Computed values

Crystal; Space group; System; Theory; Total carbon spin population [electrons]; Total phosphorus spin population [electrons]; Total silicon spin population [electrons]
4H-SiC; P63mc; P on Si's site next to interstitial C, 4H polytype, charge 0, spin 1/2, on the hexagonal site of Si, about Cs symmetry; r2SCAN on HSE06 geometries; 0.82; 0.03; 0.15